First-principles data

compound & space group & case & method & theoretical energy gap [eV] \\
\hline
W6V5Ti (001) & Immm, No. 71 & 19.5 Å film & HSE06 & 0.0 \\
Cd2OSe (100) & Pnma, No. 62 & 9.0 Å film & HSE06 & 0.8 \\